*Rh(C2H5)(PF3)2 → *Rh(C2H4)(PF3)2 + *H over Rh(111) was studied in rev-vdW-DF2 (remark: this method missed its lab check), where its activation energy from the adsorbed reactant equals 0.59 eV.